DFT results

amorphous Ga2O3 (a-Ga2O3), Ga atom (neighbours O at 1.82, 1.83, 1.89 and 1.93 Å; nearest metal Ga at 3.08 Å; 2.25 Å from the defect) at interstitial H (charge 0; as H on metal; nearest metals Ga at 1.8 Å, Ga at 2.2 Å, Ga at 2.6 Å, Ga at 2.8 Å and Ga at 3.4 Å) by HSE06 on r2SCAN geometries (remark: a learned potential made the glass; this method's Ga and In couplings were 30 to 70% too small in two measured radicals; the isotropic part lacks core polarization; this form is never the stable one in HSE06) → Fermi contact term of the ⁶⁹Ga nucleus -96.0 MHz, ⁶⁹Ga principal HFCC (smallest in magnitude) -91.0 MHz, intermediate-magnitude ⁶⁹Ga A-tensor principal component -95.0 MHz, ⁶⁹Ga hyperfine coupling Azz (largest-magnitude principal value) -101 MHz
C (carbon) in No. 227, iron substitutional, total magnetic moment 1 μB for q = +1 and 0 μB for q = 0 by r2SCAN (remark: one charge would lose its carrier to a band; such energies were too low in their lab check) → vertical luminescence energy for conduction-band electron capture, initial defect charge +1 4.34 eV